DFT results

compound & case & theory & remark & result \\
\hline
unsupported 8-cation-layer HfO$_2$ (100) slab cleaved from the centrosymmetric orthorhombic Pbcn phase & indexed with a = 4.9 Å, b = 5.7 Å, c = 5.2 Å, no adsorbates & one-shot HSE06 on r2SCAN+rVV10 orbitals and geometries & this method missed its lab check; the k-mesh can miss a band edge & ionisation energy I from bulk E$_v$ (mean of top and bottom faces) 8.88 eV \\
free-standing ZrO$_2$ slab (parent phase: antipolar orthorhombic Pbca, orientation: (100), cation layers: 3) & indexed with a = 10.1 Å, b = 5.3 Å, c = 5.1 Å, no adsorbates & HSE06 on r2SCAN+rVV10 geometries & this method missed its lab check; it may have no barrier to the lower form; only metastable; the k-mesh can miss a band edge & depth of the bulk valence band maximum below the higher of the two surface vacuum levels 8.70 eV; ionization energy from the bulk VBM at the surface with the lower vacuum level 8.33 eV \\
unsupported (100) nanosheet comprising 8 cationic layers of t-Hf$_{0.5}$Zr$_{0.5}$O$_2$ (P42/nmc) & Miller indices referred to a 3.6 × 3.6 × 5.2 Å cell, alternating Hf and Zr planes, 5 H$_2$O adsorbed per 37 Å² cell on each surface & one-shot HSE06 on r2SCAN+rVV10 orbitals and geometries & this method missed its lab check; some molecules are loosely bound and turn easily; sensitive to the arrangement of H; the k-mesh can miss a band edge & depth of the bulk valence band maximum below the higher of the two surface vacuum levels 6.92 eV; ionization energy from the bulk VBM at the surface with the lower vacuum level 6.25 eV \\
(100)-cut slab of B1-GaN (Fm-3m) with 9 cationic layers and vacuum on both sides & pristine surface & r2SCAN+rVV10 & the same calculation in HSE06 missed its lab check; the k-mesh can miss a band edge & ionisation energy I from bulk E$_v$ (mean of top and bottom faces) 4.88 eV \\